Calculated properties

| Formula | Symmetry | Case | Theory | Result |
|---|---|---|---|---|
| Li2HgGeO4 | I-42m | - | Boltzmann equation in r²SCAN+rVV10 | fraction of the phonon thermal conductivity carried by interband tunneling at 300 K (r2SCAN BTE) 6.83 %; max/min LTC anisotropy at 300 K (DFT-r2SCAN + BTE) 1.30; r2SCAN BTE phonon thermal conductivity κ_ph in the direction of poorest heat conduction at 300 K 3.53 W/m-K; r2SCAN Boltzmann-equation mean phonon linewidth relative to frequency at 300 K 3.44 %; average lattice thermal conductivity at 300 K from the Boltzmann transport equation with r2SCAN 4.25 W/m-K |
| tetragonal ordered Cd₀.₈Zn₀.₂Se | I-4 | temperature: 900, bands: hse06, carriers: electrons, doping: 19 | AMSET without the carriers' screening of phonons (r²SCAN's bands fitted to HSE06's, with spin-orbit coupling) | electron mobility at 900 K (AMSET) 95 cm² V⁻¹ s⁻¹; μ_e (AMSET, 900 K, second-best axis) 95 cm² V⁻¹ s⁻¹; ratio of POP to total scattering rate for electrons in the pristine crystal at T = 900 K 96 %; polar optical phonon scattering rate of electrons in the pure crystal at 900 K 126.0 per ps; electron drift mobility μ computed using AMSET at a carrier density of 10¹⁹ cm⁻³ and 900 K 79 cm² V⁻¹ s⁻¹; electrical conductivity σ calculated with AMSET for 10¹⁹ cm⁻³ electron doping at 900 K 127 S/cm |